First-principles data

Formula & Space group & Case & Method & Remark & Result \\
\hline
a shorted capacitor of polar (Pca21) Hf0.5Zr0.5O2 (111) between Ru(0001) electrodes & - & 6 cation planes thick, ordered alloy, hcp Ru strained to fit the film, abrupt single-domain model, polarization counted from cubic fluorite, with 1 O removed for each outermost cation at its top interface, polarized away from the top interface & LDA on r2SCAN+rVV10 geometries & not checked against measurements; includes any change in the interface's reconstruction & energy relative to the stoichiometric interface (O$_2$ reference at 0 K, uncorrected) 4.33 eV per O removed \\
dissociative ionization of gaseous SrBr$_2$ into SrBr + Br⁺ + 2 e⁻ by electron impact & - & - & ωB97M-V//ωB97X-D3(BJ) & not checked against measurements & minimum energy thermochemically required for the reaction at 0 K 16.04 eV \\
CH$_2$Br⁻ + F dissociation channel of electron attachment to an isolated CH$_2$FBr molecule & - & - & PBE0-D3(BJ)//ωB97X-D3(BJ) & not checked against measurements & minimum energy thermochemically required for the reaction at 0 K 3.84 eV \\
amorphous InGaZnO$_4$ quenched at 3 K/ps & - & O atom (bonded to 1 Ga and 2 Zn; 3.06 Å from the defect) at an O vacancy (charge 0; the missing O was bonded to 3 In; nearest metals In at 1.9 Å, In at 2.0 Å, In at 2.1 Å, Zn at 2.9 Å and Ga at 3.4 Å) & r2SCAN meta-GGA & such values missed their lab check; a learned potential made the glass & nuclear quadrupole coupling constant C_Q of ¹⁷O 5.20 MHz; electric field gradient asymmetry parameter 0.28 \\
monoclinic HfO2 & P21/c & Ir on Hf's site & DD-RSH-CAM & - & minimum Ir–O interatomic distance in charge state +3 1.89 Å; off-center displacement of Ir (charge state +3) 0.12 Å; minimum Ir–O interatomic distance in charge state +2 1.84 Å; off-center displacement of Ir (charge state +2) 0.28 Å; minimum Ir–O interatomic distance in charge state +1 1.89 Å; off-center displacement of Ir (charge state +1) 0.22 Å \\
2H-WSe$_2$ & - & Cd$_\text{W}$ & HSE06 hybrid DFT & - & acceptor level (−/0) above E$_v$ 0.40 eV; acceptor level (−/0) below E$_c$ 1.11 eV; double acceptor level (2−/−) above E$_v$ 1.21 eV; double acceptor level (2−/−) below E$_c$ 0.31 eV \\
indium gallium oxide (amorphous, 1 In per 1 Ga) & - & Ga atom (bonded to 4 O; 3.69 Å from the defect) at an O vacancy holding one H (charge -1; as H on metal; the missing O was bonded to 2 In and 1 Ga; nearest metals In at 1.8 Å, In at 2.1 Å, Ga at 2.1 Å, In at 3.7 Å and Ga at 3.7 Å) & r2SCAN meta-GGA & such values missed their lab check; a learned potential made the glass; metals trap two of the electrons, and in HSE06 such forms are almost never as stable as charge +1; the sign means little, as η is near 1 & ⁷¹Ga quadrupolar coupling constant C_Q -4.5 MHz; electric field gradient asymmetry parameter 0.90 \\
reaction RuO(cod)* → Ru(cod)* + O* on Ru(0001) & - & cod: 1,5-cyclooctadiene & RPBE//rev-vdW-DF2 & - & energy barrier for the surface reaction from the adsorbed initial state 0.31 eV \\
H-precovered GaN(0001), reaction site excepted & - & reaction C2H5* + H* → C2H6(g) (recombinative desorption) at two neighbouring top atoms (Ga-C2H5 and Ga-H), H on three top atoms in four, 1.05 nm² cell & r2SCAN+rVV10 & - & TS distance between the C and H atoms that become bonded 1.36 Å; R(Ga-C) in the transition-state geometry, bond broken 2.23 Å; R(Ga-H) in the transition-state geometry, bond broken 1.91 Å; lower bound on the TS imaginary frequency 1036 cm-1 \\
CH$_4$ on Ir(111) with 5.8 preadsorbed CH$_3$C per nm² & - & 1.03 nm² cell & r2SCAN+rVV10//rev-vdW-DF2 & the same calculation in rev-vdW-DF2 missed its lab check on clean surfaces & adsorption energy, with more negative values meaning stronger binding -0.26 eV; coverage-induced change in adsorption energy from the clean surface (positive if weaker) -0.07 eV \\
methyl-terminated amorphous SiO$_2$ with residual OH (2.8 Si-CH$_3$ and 1.4 OH per nm²), a model of SiOCH & - & reaction O-H* + Ru(PhEt)(Et-chd) → O-Ru(PhEt)(Et-chd·H)* (Ru(PhEt)(Et-chd) = (1-ethyl-1,4-cyclohexadiene)(ethylbenzene)ruthenium) at a full inhibitor layer of bis(dimethylamino)dimethylsilane (bound by SiMe2(NMe2)2 + H* → SiC4H12N* + C2H7N; 0.7 per nm²), 1.45 nm² cell & rev-vdW-DF2//r2SCAN+rVV10 & not checked against measurements; one patch of a glass that a learned potential made; the slab may have a lower form & apparent barrier (transition state vs. separated reactants) 1.20 eV; E$_{TS}$ − E$_{IS}$, with the adsorbed state as initial state (IS) 1.86 eV; transition-state energy difference between the inhibited and uninhibited surfaces (inhibited − uninhibited, each at its best site) 0.66 eV; reaction energy from the separated reactants to the adsorbed products 0.02 eV \\
gaseous Al(vinyl)Cl2 & - & name: dichloro(vinyl)aluminium & ωB97X-D3(BJ) & - & Al Hirshfeld charge 0.55 e; Hirshfeld (stockholder) charge on the ethenyl ligand -0.15 e; Hirshfeld (stockholder) charge of each Cl atom -0.20 e \\
nitrided SiO2 on the polar faces of 4H-SiC & - & C atom (bonded to 4 Si at 1.87 to 1.91 Å; 4.9 Å from the defect's centre; 3.8 Å into the 4H-SiC from the interface at the Si face (0001) of 4H-SiC) at interstitial H (charge -1; 7.1 Å into the 4H-SiC from the interface at the C face (000-1) of 4H-SiC) in a stack & HSE06 ΔSCF & atoms' shifts narrowly missed their lab check; one small model of the interface & C 1s core-level shift relative to the same atom in the defect-free structure -0.31 eV \\
clean RuAl(110) surface & - & O atom (bonded to N, and to Ru of the surface) of intact adsorbed Co(CO)3(NO), coverage 1.00 per nm² & r2SCAN ΔSCF on r2SCAN+rVV10 geometries & not checked against measurements; at best metastable, as a reacted form is lower & O 1s CLS vs. N-bonded O in gas-phase Co(CO)$_3$(NO) (WF of the adsorbate-free surface added) -4.68 eV; O 1s XPS shift due to initial-state effects, relative to N-bound O in Co(CO)$_3$(NO) vapor, after adding the work function of the surface without adsorbate -1.73 eV; O 1s final-state shift (screening part only) vs. N-bonded O in Co(CO)$_3$(NO)(g), after adding the adsorbate-free surface work function -2.95 eV \\
rutile TiO2 with 1 Al for Ti and 1 Ta for Ti in 8 formula units & - & lowest arrangement found, (110) film at 0% biaxial strain, space group Cm, the ideal rutile cell's axes a ≤ b & PBEsol on r2SCAN+rVV10 geometries & this method missed its lab check; for one orientation of the dopants & optical relative permittivity parallel to a 6.50; ε^∞_bb 6.50; high-frequency dielectric constant along c 7.51 \\
hydroxylated anatase TiO$_2$(001), OH_t density = 4.7 nm⁻² (t = terminal) & - & reaction OH* + CF3COOH → O2CCF3* + H2O (surface group's replacement), 1.28 nm² cell & RPBE//r2SCAN+rVV10 & not checked against measurements & ΔE$_{ads}$ before reaction (negative if bound) -0.21 eV; energy change on going from the separated reactants to the separated products 0.54 eV; reaction energy from separated reactants to separated products, best site found 0.29 eV; pre-desorption reaction energy, from separated reactants to adsorbed products 0.47 eV; E$_{des}$ of the gaseous product 0.06 eV \\